Computed values

Compound & Space group & Case & Method & Bulk resistivity × MFP, c direction [10⁻¹⁶ Ω m²] \\
\hline
Y2LaInO & P4/mmm & - & DFT (r2SCAN) & 15.73 \\
InGaTe2 & P4/mmm & at 3 GPa & DFT (PBEsol) & 12.06 \\
Ti$_2$S & P6$_3$/mmc, hexagonal & in the Zr$_2$S lattice & DFT (PBEsol) & 19.95 \\
In$_2$Pd$_3$Zn & P4/mmm, tetragonal & in the Mg$_2$Pd$_3$Zn lattice & DFT (r2SCAN) & 11.19 \\
hexagonal HfB$_2$ & - & - & DFT (PBEsol) & 23.92 \\
TiGe & P4/mmm, tetragonal & - & DFT (PBEsol) & 13.14 \\
CuInSn & P4$_2$/mmc, tetragonal & - & DFT (r2SCAN) & 11.12 \\
RuCuAl & P$\bar{3}$m1, trigonal & - & DFT (r2SCAN) & 9.332 \\